Task: estimate the HSE06 result for H interstitial near the amorphous La2O3/amorphous SiO2 interface (charge-dependent bonding (+1: 1 La + 1 O, -1: 3 La), 4.0 Å within a-La2O3 from interface 1) (remark: one site in one model; a metastable level; the H stays a proton, with its electrons on the stack's own atoms; a charge may be bound only by the small cell; this method missed its lab check).
Answer: vertical level above valence band of amorphous La2O3 (charge 0 to +1) 2.97 eV, relaxation energy after the vertical transition (charge 0 to +1) 1.15 eV and mass-weighted displacement ΔQ between the charge states (+1/0) 5.0 amu^½ Å